| Formula | Symmetry | System | Functional | Remark | Result |
|---|---|---|---|---|---|
| OH-terminated amorphous SiO2 (4.1 OH nm⁻²) | - | HfI4 adsorbed on a full inhibitor layer of trimethoxy(propyl)silane (bound by Si(nPr)(OMe)3 + H* → SiC5H13O2* + CH4O; 2.8 per nm²), 1.45 nm² surface unit cell | ωB97M-V//r2SCAN+rVV10 | not checked against measurements; one patch of a glass that a learned potential made; the slab has a lower form | ΔE_ads for the molecularly adsorbed state (negative = stable) -0.61 eV |
| hydroxylated monoclinic HfO2(001), with 7.6 bridging OH per nm² | - | reaction O-H* + ZrCp(NMe2)3 → O-Zr(C5H5)(NMe2)2* + HNMe2 (first ligand exchange), 1.06 nm² cell | r2SCAN+rVV10 | not checked against measurements; includes a rearrangement after desorption | energy needed to release the adsorbed product into the gas phase -0.28 eV |
| In-Ga-Zn oxide (amorphous, 2:1:2 metal atomic ratio) | - | O atom (neighbours Ga at 1.91 Å (which has 4 O), Zn at 2.00 Å (4 O), Zn at 2.08 Å (4 O), In at 2.31 Å (5 O); 2.37 Å from the defect) at interstitial H (charge 0; as H on metal; nearest metals Zn at 1.7 Å, Zn at 2.0 Å, In at 3.1 Å, Ga at 3.1 Å and Zn at 3.3 Å) | HSE06 on r2SCAN geometries | a learned potential made the glass; the structure isn't a minimum in HSE06; this form is never the stable one in HSE06 | contact hyperfine parameter for O-17 -47.0 MHz; ¹⁷O hyperfine tensor eigenvalue closest to zero -18.0 MHz; intermediate-magnitude principal value of the ¹⁷O hyperfine tensor -18.0 MHz; oxygen-17 principal hyperfine parameter A of largest magnitude -104 MHz |
| single Al atom on freestanding monolayer h-BN with one N vacancy | - | - | r2SCAN+rVV10 | this method missed its lab check | E_bind at the most favourable binding site, free-atom reference, positive when bound 2.31 eV; energy at the penetration transition state, referenced to the free atom 0.18 eV; relative energy of the deepest site (zero: Al atom in its bulk) 1.42 eV; E_f of the penetration transition state (μ_Al = bulk Al) 3.92 eV; energy relative to an adatom on the pristine sheet at its deepest site -2.01 eV; relative energy of the pass-through transition state (zero: adatom on pristine sheet) 0.48 eV |
| InGaZnO4 | P2/m | O-site N (N_O), with an ordered cation distribution, O site with local environment 2 Ga + 2 Zn, mean neighbour distance 1.99 Å, net spin moment 1 μB when the charge is +2 and 2 μB when it is +1, in a metastable geometry when it is +1 | HISS | one charge is never the lowest (negative U); from an extrapolated curve; such values missed their lab check | reorganisation energy λ for q = +1, starting at the q = +2 equilibrium geometry 0.94 eV; dimensionless Huang–Rhys coupling constant S for the defect relaxing in charge state +1 from its charge +2 geometry 36 |
| Ru (0001), bare | - | reaction HfCp(OMe)3 → C8H13HfO3* + H* (by C-H scission; HfCp(OMe)3 = (cyclopentadienyl)trimethoxohafnium) at a full inhibitor layer of acetylacetone (enol) (bound by Hacac → C5H7O2* + ½ H2; 2.5 per nm²), less one molecule per cell,, 1.57 nm² surface unit cell, gas-phase pressure of 10 Pa | transition-state theory on optB88-vdW//r2SCAN+rVV10 | not checked against measurements; an unconfirmed saddle; assumes that the H is carried off; other bonds change too; with estimated vibrations | lg(r_net / s⁻¹) per site, competing pathways excluded, T = 150 °C -0.9; lg(r_net / s⁻¹) per site, competing pathways excluded, T = 250 °C -1.9; lg(r_net / s⁻¹) per site, competing pathways excluded, T = 350 °C -2.6 |
| clean m-ZrO2(-111) | - | F atom (bonded to C; one of 5 alike) of intact adsorbed hexafluoroacetylacetone (enol), areal coverage of 0.75 per square nanometer | PBEsol ΔSCF on r2SCAN+rVV10 geometries | not checked against measurements; at best metastable, as a reacted form is lower | F 1s BE shift (ref. C-bonded F in Hhfac gas, 1.34 Å from its non-H neighbor) -1.42 eV |
| non-crystalline Si3N4 with 4.3 surface NH2 and 4.3 surface NH per square nanometer | - | reaction N-[C4H8O]* + HfI4 → N-HfI3* + [C4H8O]I* at a full inhibitor layer of butanal (bound by butanal → C4H8O*; 0.9 per nm²), 1.16 nm² surface unit cell, gas-phase pressure of 10 Pa | transition-state theory on HSE06-D3(BJ)//r2SCAN+rVV10 | not checked against measurements; an unconfirmed saddle; its edge-sharing tetrahedra may be unusually reactive; one patch of a glass that a learned potential made; the product can fall back, so it assumes a further step that takes 1 s; the slab has a lower form; with estimated vibrations | lg(r_net / s⁻¹) per site, competing pathways excluded, T = 150 °C -3.3; lg(r_net / s⁻¹) per site, competing pathways excluded, T = 250 °C -2.6; lg(r_net / s⁻¹) per site, competing pathways excluded, T = 350 °C -2.2 |
| amorphous In-Ga-Zn oxide (In:Ga:Zn = 3:1:2) | - | O atom (bonded to 1 In, 1 Ga and 1 Zn; 3.61 Å from the defect) at interstitial H (charge -1; as H on metal; nearest metals In at 1.7 Å, In at 3.1 Å, In at 3.3 Å, Ga at 3.6 Å and Zn at 3.7 Å) | r2SCAN meta-GGA | such values missed their lab check; a learned potential made the glass; usually not the lowest form at this charge | ¹⁷O QCC (C_Q) 5.26 MHz; asymmetry parameter η of the electric field gradient tensor 0.22 |
| Ti4 cluster on Mo(110) | - | putative global minimum, unreacted with the surface | RPBE | the same calculation in r2SCAN+rVV10 missed its lab check | binding energy per atom relative to isolated adatoms (positive = bound) 0.34 eV; adatom detachment energy (one atom, final state an isolated adatom) 0.62 eV; per-atom energy with the bulk metal as zero -0.21 eV; average binding energy per atom of the supported cluster, free-atom reference (positive = bound) 5.02 eV; dissociation energy into adsorbed 2-atom and 2-atom clusters 0.81 eV |
| antipolar Pbca-HfO2 with 3.12% of the host cations replaced by magnesium and 1.56% of the oxygen sites left vacant to compensate | - | lattice-matched to the polar phase's (001) plane under -2% biaxial strain, own minimum-energy orientation, cation disorder from a single Hf31MgO63 SQS | r2SCAN+rVV10 | not checked against measurements | energy difference from the polar Pca2_1 film, E − E_film(Pca2_1) -48.6 meV per formula unit |
| NiSi2 | Fm-3m | (310) facet | optB88-vdW//rev-vdW-DF2 | not checked against measurements; in this method the crystal is unstable against its neighbouring phases | surface energy per unit area 1.34 J/m2 |
| single O atom on a freestanding h-BN monolayer with one B vacancy | - | transition-state structure for through-plane transport | RPBE-D3(0) on r2SCAN+rVV10 geometries | a lower path may be missing | total spin magnetic moment 1 μ_B |
| gaseous Ti(OtBu) | - | name: (tert-butoxo)titanium | CCSD(T)//ωB97X-D3(BJ) | not checked against measurements | VDE (anion) 0.98 eV |
| Mg/Nb co-doped rocksalt GaN with 8.33% Mg and 4.17% Nb on the cation sites | - | stress-free, Ga42Mg4Nb2N48 SQS supercell, one configuration | DFT (PBEsol) | the same calculation in r2SCAN+rVV10 missed its lab check | ΔE relative to wurtzite 684.2 meV per formula unit |
| gaseous SiMe2(NH2)2 | - | name: diaminodimethylsilane | ωB97X-D3(BJ) | - | zero point energy (ZPE) 3.443 eV |
| gaseous WF6(PMe3) | - | name: hexafluoro(trimethylphosphine)tungsten | binary-encounter-Bethe (BEB) theory on Hartree-Fock orbitals with an ωB97M-V threshold | not checked against measurements; Hartree-Fock's electronic state may differ from DFT's | electron-impact total ionization cross section (TICS) at 12 eV 0.176 Å²; electron-impact total ionization cross section (TICS) at 15 eV 0.588 Å²; electron-impact total ionization cross section (TICS) at 20 eV 2.97 Å²; electron-impact total ionization cross section (TICS) at 30 eV 9.21 Å²; electron-impact total ionization cross section (TICS) at 50 eV 15.8 Å²; electron-impact total ionization cross section (TICS) at 70 eV 18.2 Å² |
| a-MoO3 surface (4.1 OH nm⁻²) representing the native oxide of molybdenum | - | trimethoxy(propyl)silane adsorbed, 1.46 nm² surface unit cell, gas-phase pressure of 10 Pa | transition-state theory on HSE06-D3(BJ)//r2SCAN+rVV10 | not checked against measurements; one patch of a glass that a learned potential made | log10(equilibrium coverage) of the molecularly adsorbed species at 250 °C, as a fraction of sites and with reactions neglected -5.8 |
| clean silicon (001) surface with a 2×1 reconstruction | - | neutral In atom on Si's site, surface cell area 2.36 nm² | HSE06-D3(BJ)//r2SCAN+rVV10 | r2SCAN+rVV10 missed its lab check; its electronic state is in doubt; may include the trapping of the dopant's carrier | E(top layer) − E(layer 9) -1.80 eV; E(layer 2) − E(layer 9) -1.05 eV; segregation energy from layer 9 to layer 3 (between dimer rows), negative if favorable -0.71 eV; energy of the atom in the third layer under a dimer row relative to the ninth layer -0.97 eV; layer-9-to-layer-4 segregation energy, inter-row position, negative values favour segregation -0.54 eV; E_seg, 9th → 6th layer (negative if favorable) -0.13 eV |
| bare (110)-oriented tantalum surface | - | ordered monolayer of the phosphonic acid C4H11O3P (R-PO(OH)2 → RPO3H* + ½ H2, R = butyl) | r2SCAN+rVV10 on rev-vdW-DF2 geometries | not checked against measurements; a small difference, which magnifies errors | ΔE per added molecule (3.72 → 4.35 molecules/nm², ΔE < 0 favorable) -3.8 eV |
| AlN | P6_3mc | hexagonal wurtzite, hydrostatic pressure held at 8 GPa, stretched along [0001], other stresses kept at their hydrostatic values, stress and strain zeroed after pressurization | DFT (PBEsol) | - | true tensile stress at 1% strain 3.23 GPa; true tensile stress at 2.5% strain 8.38 GPa; true tensile stress at 5% strain 17.4 GPa; true tensile stress at 7.5% strain 26.4 GPa; true tensile stress at 10% strain 34.9 GPa; true tensile stress at 12.5% strain 42.3 GPa |
| reaction MoCp2* → Mo(cyclo[CCHCHCHCH])(Cp)* + H* on Mo/N-terminated β-Mo2N(001) | - | - | harmonic transition-state theory on optB88-vdW//rev-vdW-DF2 | the same calculation in rev-vdW-DF2 missed its lab check on barriers | log10 of the forward rate constant in s⁻¹ at 200 °C 11.1; log10 of the forward rate constant in s⁻¹ at 300 °C 11.4; log10 of the forward rate constant in s⁻¹ at 400 °C 11.5; log10 kb (s⁻¹ per site, unit coverages) at 300 °C 6.1 |
| an isolated pair of neutral Ca and Ge atoms | - | lowest electronic state found, the interaction energy over the bare nuclei's repulsion | scalar-relativistic r2SCAN | not checked against measurements | screening function φ(0.5 Å) 0.0639; screening function φ(0.6 Å) 0.0416; screening function φ(0.7 Å) 0.0288; screening function φ(0.8 Å) 0.0210; screening function φ(0.9 Å) 0.0156; screening function φ(1 Å) 0.0114 |
| the gas-phase dissociative ionization e⁻ + Co(EtCp) → Co + EtCp⁺ + 2 e⁻ | - | - | B2GP-PLYP-D3(BJ)//ωB97X-D3(BJ) | not checked against measurements; a ground state's spin is unsure | 0 K thermochemical threshold energy 10.68 eV |
| Ti-alloyed polar Pca2₁ Hf0.5Zr0.5O2 with Ti on 25% of cation sites | - | no applied stress, one quasirandom Hf12Zr12Ti8O64 supercell, single-domain homogeneous reversal by way of the T phase (P4_2/nmc) | DFT (PBEsol) | the same calculation in r2SCAN+rVV10 missed its lab check; the tetragonal structure is no minimum here, so the path may pass by others; real films switch at far lower fields | Ec,int from the path's maximum slope, forward direction 10.5 MV/cm; intrinsic coercive field from the maximum slope of the switching path, backward 6.2 MV/cm |
| bixbyite Y2O3 | - | Ge interstitial migration, path: the lowest for long-range travel, charge +4 | HSE06 hybrid DFT | not checked against measurements | lowest principal value of the elastic dipole difference, saddle point minus orientation-averaged ground state (positive = expansive) -17.0 eV; second-largest eigenvalue of the migration dipole tensor P_sad − ⟨Pgs⟩, ground state averaged over its orientations, positive sign for dilation -5.1 eV; largest eigenvalue of ΔPij = Pij(saddle) − ⟨Pij(ground state)⟩ averaged over orientations (positive for lattice expansion) 3.6 eV |
| F⁻ + C2HF⁺ ion-pair channel of gas-phase CF2=CH under electron impact | - | parent molecule: 2,2-difluorovinyl radical | B2GP-PLYP-D3(BJ)//ωB97X-D3(BJ) | not checked against measurements | 0 K thermochemical threshold energy 10.35 eV |
| gas-phase dissociative electron attachment e⁻ + FNO2 → FNO⁻ (much stretched) + O | - | - | r2SCAN-D4//ωB97X-D3(BJ) | not checked against measurements | 0 K thermochemical threshold energy 1.94 eV |
| loss of one H atom from adsorbed CH3CH to the surface, forming CH2CH* and H*, on Si-terminated CoSi2(111) | - | - | rev-vdW-DF2 | - | C–H distance in the transition state, breaking bond 1.57 Å; TS imaginary mode frequency with a frozen slab (absolute value) 509 cm⁻¹; net Bader charge of the adsorbate at the transition state -0.90 e; ZPE(TS) − ZPE(reactant state) -0.13 eV |
| amorphous In-Ga-Zn oxide (In:Ga:Zn = 4:2:3) | - | O atom (bonded to 3 In; to 4 In without the defect; 2.96 Å from the defect) at an O vacancy holding one H (charge +1; as H on metal; the missing O was bonded to 3 In; nearest metals In at 2.0 Å, In at 2.5 Å, Zn at 2.8 Å, In at 2.9 Å and In at 3.3 Å) | r2SCAN meta-GGA | not checked against measurements; a learned potential made the glass; without the cell's charged background, about 0.2 eV higher per unit of positive charge; with the core hole its sign may differ | O 1s binding energy shift in the initial-state approximation, relative to the O mean in the pristine film -0.11 eV; initial-state O 1s core-level binding energy shift relative to the same atom in the defect-free structure -0.47 eV |
| polar Pca2₁ ZrO2 containing Pb on 9.38% of cation sites together with compensating O-site vacancies on 4.69% of O sites | - | stress-free, Zr29Pb3O61 SQS supercell, one configuration | r2SCAN+rVV10 | - | average Z*_Born(Pb) 3.39 e; average Z*_Born(Zr) 5.37 e; average Z*_Born(O) -2.72 e |
| single Zr atom on freestanding monolayer h-BN with one N vacancy | - | - | RPBE on r2SCAN+rVV10 geometries | the same calculation in r2SCAN+rVV10 missed its lab check | energy at the penetration transition state, referenced to the free atom -0.31 eV; relative energy of the pass-through transition state (zero: adatom on pristine sheet) 0.15 eV |